DFT results

Ge2Sn3ZnO6 (No. 99), under an applied pressure of 1 GPa
functional: r2SCAN+rVV10
lattice constant a: 3.729 Å
lattice constant c: 13.14 Å
density: 6.022 g/cm³
mean distance to the nearest neighbour: 2.086 Å
shortest distance from Ge to its first shell of neighbours: 2.086 Å
longest distance from Ge to its first shell of neighbours: 2.093 Å

PdYSi (No. 194)
functional: PET-OMat-S (machine-learned potential)
formation energy: -0.9 eV per atom

C22H12N2O2S (No. 2), under an applied pressure of 2 GPa
functional: HSE06+D3(BJ)
calculated band gap: 1.4 eV

CsCl-type CoSi (Pm-3m), spins ferromagnetic
functional: HSE
magnetic moment: 0.5 μB per atom

C8H9NSe (No. 2), +1.5% (001) biaxial strain
functional: HSE06+D3(BJ)
calculated band gap: 2.9 eV

In3MgCa3Sr (No. 166), 50% unlike-species pairs, R-3m ordering
functional: GGA-PBEsol
volume: 29 Å³ per atom

GaNb4C2P (No. 187)
functional: GGA-PBEsol
remark: without LO-TO splitting
highest zone-center phonon: 639 cm⁻¹

SbSc3Se6 (No. 11)
functional: HSE06+D3(BJ)
calculated band gap: 1.7 eV

NbW5Mo (Fmm2)
functional: HSE
density of states within about 0.2 eV of the Fermi level: 0.323 states/eV per atom

Cd7SSe5Te (No. 160)
functional: TASK
density of states within about 0.4 eV of the Fermi level: 0.075 states/eV per atom

LiPtLa2 (No. 26), lattice fixed to that of La2PtPd
functional: r²SCAN
calculated band gap: 0.0 eV

AlW8 (I4/mmm)
functional: MACE-MPA-0 (machine-learned potential)
volume: 16 Å³ per atom

ZnOsSr2O6 (No. 12)
functional: CHGNet 0.3.0 (machine-learned potential)
volume: 13 Å³ per atom

carbon bisulfide (No. 64), under an applied pressure of 1.5 GPa
functional: HSE06+D3
longest distance from C to its first shell of neighbours: 1.541 Å
change in volume: -19.27 %

ordered Ga0.2Al0.8P (No. 119)
functional: GFN1-xTB (tight binding)
bulk modulus: 67 GPa

BiLaO3 (No. 164)
functional: r²SCAN
electron effective mass: 0.86 electron masses

CuAgNa2Te2 (No. 187)
functional: SevenNet-0 (machine-learned potential)
bulk modulus: 33 GPa

ordered ZnS0.5Se0.5 (No. 160), under an applied pressure of 3 GPa
functional: PBEsol+D3
hole mass (harmonic mean over directions): 0.301 m_e

Hg7O3Cl2 (No. 57), -2% (001) biaxial strain
functional: r²SCAN
remark: without LO-TO splitting
highest zone-center phonon: 575 cm⁻¹

Mo3Cr2Nb3 (No. 71)
functional: MACE-MPA-0 (machine-learned potential)
bulk modulus: 259 GPa

caesium uranate (No. 65), ε = +3% along [100], all other strain components zero
functional: HSE
calculated band gap: 3.9 eV

MnLaNP (No. 129), spin-restricted
functional: optB88-vdW
density of states within about 0.4 eV of the Fermi level: 0.616 states/eV per atom

LaSn2TaO6 (R-3)
functional: SevenNet-0 (machine-learned potential)
elastic constant C11: 96.62 GPa
elastic constant C12: 93.98 GPa
elastic constant C13: 34.69 GPa
elastic constant C33: 90.84 GPa
elastic constant C44: 38.82 GPa

Nb2GaScO8 (No. 2)
functional: r2SCAN0
calculated band gap: 6.0 eV

Co3MoW2 (No. 25), +1.2% (010) biaxial strain
functional: GGA-PBEsol
volume: 13 Å³ per atom

ordered In0.75Ga0.25As0.75P0.25 (No. 123)
functional: mTASK
calculated band gap: 0.0 eV

Ta3Sb4 (I4/mmm)
functional: GGA-PBEsol
density of states within about 0.2 eV of the Fermi level: 0.433 states/eV per atom

Al2MnGeO6 (No. 146), lattice fixed to that of MnAl2SnO6
functional: MACE-MPA-0 (machine-learned potential)
elastic constant C44: 57.14 GPa
Poisson's ratio (Hill average): 0.292
longitudinal speed of sound in a polycrystal: 7.473 km/s
transverse speed of sound in a polycrystal: 4.047 km/s
elastic Debye temperature: 614.4 K

ordered MoSSe0.5Te0.5, nanosheet, both in-plane lattice constants changed by +1.6%
functional: r2SCAN+rVV10
electron effective mass: 0.48 electron masses

AuPt3Si6 (No. 166)
functional: GGA-PBEsol
density of states within about 0.2 eV of the Fermi level: 0.183 states/eV per atom

AlNaAsH (No. 186)
functional: HSE
calculated band gap: 2.8 eV

Sn4Si7C (No. 156)
functional: HSE
formation energy: 0.5 eV per atom